Simulation summary

Calculations on an In vacancy near the interface of Al2O3 on In-terminated InP(001) (0.2 Å into the InP from interface 1, the upper cation-terminated (001) face of InP against Al2O3, at a site bonded to 3 O + 2 P) with DFT-HSE06 (remark: one site in one model; one charge is only metastable; includes a wider rearrangement of the stack; not converged with the cell's size; a charge may be bound only by the small cell; this method missed its lab check) yield a defect transition level (-1/-2) above EV of InP of -0.24 eV, an E_CBM(InP) − ε(-1/-2) of 1.56 eV, a defect level (-1/-2) above EV of a-Al2O3 of 1.47 eV and a thermodynamic transition level (-1/-2), energy below the conduction band minimum of amorphous Al2O3 of 3.96 eV.